Calculated properties

[RPBE] indium solute at the Σ7 CSL symmetric tilt boundary (321)[-111] in fcc copper, one solute atom per 0.96 nm² (remark: the same calculation in r2SCAN missed its lab check): E_seg,min (from a bulk Cu substitutional site, negative if bound) = -0.66 eV